DFT results

r²SCAN run on KTlCdSnTe4 [I222], (010) surface, 8.4 Å film finished: E_vac − E_CBM = 4.04 eV
PBEsol+D3(BJ) run on Ga5PAs4 (100) surface [Imm2], 7.9 Å slab finished: E_vac − E_CBM = 3.92 eV
PBEsol run on Ra2CaWO6 (110) surface [Fm-3m], 12.0 Å slab (remark: doubtful: the cell isn't fully relaxed) finished: E_vac − E_CBM = 2.44 eV
PBEsol run on AlHfNbO6 (100) surface [P42nm], 9.3 Å slab finished: E_vac − E_CBM = 5.07 eV
PBEsol run on GaSb (001) surface [P42/mnm], 4.3 Å slab finished: E_vac − E_CBM = 3.97 eV [experiment: GaSb (zinc blende, F-43m): electron affinity = 4.06 eV]
PBEsol run on K3OBr [P4/mbm], (100) surface, 10.9 Å film finished: E_vac − E_CBM = 0.96 eV
LDA run on MgCN2 (010) surface [Pnma], 4.9 Å slab finished: E_vac − E_CBM = 2.24 eV
HSEsol run on Sc2Ag2SnS6 (010) surface [C2/m], 16.7 Å slab finished: E_vac − E_CBM = 4.15 eV